DFT results

[OFR2] AlAs₂Ga₂P (space group #156): formation energy = -0.5 eV per atom
[PBEsol] Mg2Cd2Se3Te (space group Pm) (remark: doubtful): mean electronic relative permittivity = 6.297, long-wavelength refractive index (mean over directions) = 2.509
[GLLB-SC] InO (space group #71): calculated smallest direct gap = 1.564 eV
[PET-OMAD-S (machine-learned potential)] NbRu₂V₃ (space group #123): lowest optical phonon at the zone centre (negative if imaginary) = 102.4 cm⁻¹